Calculated properties

hybrid DFT (HSE06) run on K₂PdBr₄ in P4/mmm, No. 123, (111) slab, outermost layer Br, subsurface K₂PdBr₂, from the bulk band edges finished: IP = 6.91 eV
hybrid DFT (HSE06) run on tetragonal Y₂Ge₂O₇, (100) slab, outermost layer O (out of YGeO₂), subsurface half a plane of O, half a plane of O, YGeO (out of YGeO₂) and Y, from the bulk band edges finished: IP = 8.75 eV
hybrid DFT (HSE06) run on AgMoO₂(PO₄) in P2₁/c, No. 14, (010) slab, outermost layer Ag, subsurface O and AgO, from the bulk band edges finished: IP = 7.99 eV
hybrid DFT (HSE06) run on Rb2MoS4 in Pnma, (101) surface, ending in 2 S over Rb, from the bulk band edges finished: IP = 5.95 eV